Q: What does PBEsol+D3 give for substitutional Si on the Ge site (Si_Ge) in GeS2 in P42/nmc (site fraction 1/8) (remark: doubtful: it includes the strain energy of another functional's geometry)?
A: The substitution energy is -1.01 eV.

Q: What does GGA-PBEsol give for a neutral Mg-on-Co antisite (site 2 of 3) in CaMg2Co9 in R-3m (36-atom cell, from the pure elements)?
A: The formation energy is 0.42 eV.

Q: What does BEEF-vdW give for ordered AlP0.5Sb0.5(11-20) surface in R3m (4.1 Å thin film) (remark: doubtful: it includes the strain energy of another functional's geometry)?
A: The surface energy is 0.52 J/m².

Q: What does HSE give for Y3PdAg2(11-20) surface in P-3m1 (10.0 Å thin film)?
A: The calculated band gap is 0.00 eV.

Task: estimate the GGA-PBEsol result for substitutional Y on the Ti site (Y_Ti) in Ti2Ag in I4/mmm (site fraction 1/18).
Answer: density of states within about 0.4 eV of the Fermi level 0.772 states/eV per atom

Q: What does vdW-DF2 give for the (100) surface of LaSc2Ga4 in Immm (10.2 Å film)?
A: The density of states within about 0.2 eV of the Fermi level is 0.953 states/eV per atom.

Q: What does r²SCAN give for Sr2Pd4As3 in C2?
A: The density of states within about 0.4 eV of the Fermi level is 0.391 states/eV per atom.

Q: What does r²SCAN give for a (100) film of RhPt2Zn (film thickness ca. 8 Å, Miller indices {110} in the underlying tetragonal lattice, Ir substitution at the outermost Pt positions)?
A: The work function is 5.23 eV.